[HSE06] rutile (titanium dioxide), Mn replacing Ti, charge -1, spin 2, about D2h symmetry, nucleus: Ti with 6 O at 1.89 to 2.00 Å, 2.9 Å from the atom with the most spin, mean of 2 alike (remark: hardly checked against measurements for such a metal): isotropic hyperfine parameter a for ⁴⁷Ti = -0.97 MHz, ⁴⁷Ti anisotropic hyperfine coupling b (A∥ = a + 2b) = -0.18 MHz